Crystal, Space group, Case, Theory, Remark, Result
CaScTiPt2, I-4m2, -, r2SCAN meta-GGA, -, calculated band gap 0.00 eV
Pb2Zn2S3Se, P3m1, -, r2SCAN meta-GGA, -, V/N 27.2 Å3/atom
Sc6BiSb3Te2, C2, -, HSE06 hybrid DFT, -, V/N 25.4 Å3/atom
BaAgSi2P3, P21/m, -, TASK, -, electron band mass 0.46 mₑ
CdGa4P4Se, R3m, -, M08-SO, -, calculated minimum direct band gap 4.100 eV
M'-YTaO4, -, -0.5% biaxial strain in the (010) plane, r2SCAN meta-GGA, -, lowest zone-centre optic mode frequency (negative when imaginary) 120.5 cm⁻¹; average electronic part of the relative permittivity 4.300; long-wavelength index of refraction (isotropic average) 2.074
WRu2Ir, P4/mmm, -, SevenNet-0 (machine-learned potential), -, lowest zone-centre optic mode frequency (negative when imaginary) 78.56 cm⁻¹
Sn6SiS4O4, F-43m, -, rVV10, doubtful: the cell and its end members may not have kept one structure, ΔE_mix vs. F-43m Sn6SiO8 and F-43m Sn6SiS8 43.41 meV atom⁻¹
Tl2Se, P-3m1, -, optB86b-vdW, without LO-TO splitting, highest phonon wavenumber at q = 0 (without LO–TO splitting) 99 cm⁻¹
Hf2CuPd, Fm-3m, -, PET-OMat-S (machine-learned potential), -, Voigt–Reuss–Hill shear modulus 25.70 GPa; E_VRH 72.51 GPa; elastic stiffness coefficient c11 154.3 GPa; elastic stiffness coefficient c12 125.8 GPa; elastic stiffness coefficient c44 38.14 GPa; ν_VRH 0.411
Sc3IrGa2Al3, P-62m, -, DFT (PBEsol), -, "lowest zone-centre optic mode frequency (negative when imaginary) 122.1 cm⁻¹; e-ph resistivity at 300 K (I ∥ ab) 33.02 uOhm cm; ρc (phonon-limited, 300 K) 23.92 uOhm cm; total EPC strength λ 0.225; conduction-electron mean free path at 300 K 9.471 nm"
Nb2V2Au3, P3m1, -, DFT-LDA, not the ground state; doubtful: it includes the strain energy of another functional's geometry, ΔE_mix vs. P6/mmm Nb4Au3 and P6/mmm V4Au3 24.85 meV atom⁻¹
ZnNi2In, P4/mmm, -, HSEsol, -, polycrystalline transverse sound velocity 2.074 km/s; Debye temperature from elastic wave velocities 295.8 K
MgRh5, P-62m, +1% biaxial strain in the (0001) plane, N12, -, "near-Fermi-level density of states (DOS, window half-width ≈ 0.2 eV) 1.305 states/eV per atom; ΔE vs. the undeformed cell 3.601 meV atom⁻¹; average in-plane stress (tensile positive) 3.700 GPa"
Mn2OsSi, Pmmm, -, DFT (PBEsol), doubtful, maximum distance from Os to its first-shell neighbors 2.511 Å
YLuV2Se8, I-4, "+1.5% biaxial strain in the (001) plane, other dimensions held", HSE12, -, calculated minimum direct band gap 1.189 eV